Simulation summary

1. Cu [Fm-3m], tensile loading in the [221] direction, uniaxial stress state: PBEsol true stress at 10% tensile strain 4.45 GPa